Computed values

formula	space group	case	functional	calculated band gap Eg [eV]
ordered In0.6Al0.4As	Cm	-1.5% biaxial strain in the (100) plane	PBE	0.3